Simulation summary

Q: What does DFT-PBE give for HfZrO4 [C2/m] (+1% biaxial strain in the (010) plane, other dimensions held)?
A: The harmonic mean of the directional hole effective masses is 0.720 m₀, the strain energy is 3.534 meV per atom and the average in-plane normal stress (+ tensile, − compressive) is 5.329 GPa.

Q: What does GLLB-SC give for Sc3AlN4 [P-43m] (-0.75% strain applied along the [110] axis)?
A: The harmonic mean of the directional hole effective masses is 2.665 m₀.

Q: What does DFT (LDA) give for LaYSc2O6 [Cm] (biaxial ε∥ = +1%, (001) plane) (remark: doubtful)?
A: The harmonic mean of the directional hole effective masses is 1.701 m₀.

Q: What does DFT-PBE give for AlBNP [P3m1] (-3% biaxial strain in the (0001) plane)?
A: The harmonic mean of the directional hole effective masses is 0.393 m₀, the strain energy is 30.10 meV per atom and the average in-plane normal stress (+ tensile, − compressive) is -14.44 GPa.